Calculated properties

[r2SCAN+D3(BJ)-ATM] Zr3MoAl2N2 (P3m1, trigonal): ΔHf = -0.96 eV atom⁻¹
[DFT (r2SCAN)] CaSnP2O8 (C2/m, monoclinic): strong optical absorption onset E_onset at 10 μm⁻¹ = 5.745 eV, optical reflectivity at a wavelength of 589 nm = 6.650 %, RI at 589 nm = 1.695, extinction coefficient at 589 nm = 0.000, RI at 193 nm = 1.881, extinction coefficient at 193 nm = 0.231
[PET-OMAD-S (machine-learned potential)] Ba2CaB2Se6 (C2/m): ΘD (elastic) = 198.1 K
[hybrid DFT (HSE06)] TiWB2 (Amm2, orthorhombic): DOS within ~0.4 eV of EF = 0.170 states/eV per atom
[optB88-vdW] Hf2S (P63/mmc, hexagonal), B replacing S, 1 out of 8: DOS within ~0.4 eV of EF = 0.447 states/eV per atom
[PBEsol+DMFT] MoVC2 (P-3m1, trigonal): highest long-lived on-site d-electron moment in the paramagnetic (PM) phase = 0.292 Bohr magnetons, max. instantaneous d moment = 1.758 Bohr magnetons, quasiparticle mass renormalization = 1.260
[DFT (r2SCAN)] YScPd2(110) slab (Fm-3m, cubic), 4.8-Å-thick slab: mean nearest-neighbour distance = 2.697 Å, vertical distance between the film's topmost and bottommost nuclei = 2.845 Å, shortest interatomic distance = 2.663 Å
[hybrid DFT (HSE06)] Ti4Co (I4/m), (100) surface, 7.0 Å film: DOS within ~0.2 eV of EF = 0.649 states/eV per atom
[hybrid DFT (HSE06)] CsTiSeS2 (P-1), (100) surface, 16.1 Å film: electron affinity = 3.66 eV
[PET-OMat-S+D3(BJ) (machine-learned potential)] HfZrSSe3 (P-3m1, trigonal), Bi replacing Hf, 1 out of 8: substitution energy E_sub = 4.22 eV
[DFT-PBEsol] HfRh4Zn2Al (P4/mmm), Pt substituting for Rh, 1 in 16: DOS within ~0.4 eV of EF = 0.217 states/eV per atom
[HISS] Cs2SnBr4I2(100) slab (I4/mmm, tetragonal), 15.9-Å-thick slab: electron affinity = 4.92 eV
[rev-vdW-DF2] FeSi2 (P4/mmm, tetragonal), vanadium replacing Si, 1 out of 16 (remark: doubtful: it includes the strain energy of another functional's geometry): substitution energy E_sub = 0.77 eV
[DFT (r2SCAN)] rock-salt InAs, Si replacing As, doped with 12.5% silicon: cell length a = 5.680 Å, relative change in mean atomic volume = -0.104 %
[hybrid DFT (HSE06)] Ba2S (P4/nmm), neutral N interstitial, 24-atom cell, Ba-rich (remark: doubtful: it includes the strain energy of another functional's geometry): defect formation energy = -1.15 eV
[HSE12] V4SnC2Se (P-6m2, hexagonal): DOS within ~0.4 eV of EF = 0.229 states/eV per atom
[DFT-PBEsol] Ca3HfSn2N6 (C2/m, monoclinic): average ε∞ = 7.922, long-wavelength refractive index n∞ averaged over polarisation directions = 2.815
[SCAN+rVV10] NbMoWCrN2 (P4mm, tetragonal): net spin moment = 0.26 μ_B/atom
[DFT-PBEsol] LaY4Ag(101) slab (P4/mmm, tetragonal), 10.4-Å-thick slab: DOS within ~0.2 eV of EF = 1.507 states/eV per atom
[DFT-PBEsol] V2Au3 (P4/nmm, tetragonal) (remark: doubtful): cell length a = 3.296 Å, lattice constant c = 14.34 Å, density = 14.77 g/cm³, mean nearest-neighbour distance = 2.709 Å, shortest interatomic distance = 2.685 Å
[optB88-vdW] Ir8Ni3(100) slab (C2/m, monoclinic), 8.1-Å-thick slab: DOS within ~0.2 eV of EF = 1.471 states/eV per atom
[DFT-PBEsol] CrCoP(001) slab (Pnma, orthorhombic), 9.9-Å-thick slab: surface energy σ = 2.56 J/m^2
[r2SCAN+D3(BJ)-ATM] Ti2Ta2Ru3Cu (R3m, rhombohedral): computed bandgap energy = 0.00 eV
[PET-OMat-S (machine-learned potential)] In2Al5As6Sb (Cm, monoclinic), neutral Al-site vacancy (site 2 of 5), 42-atom cell, μi = μi(pure element): defect formation energy = 3.55 eV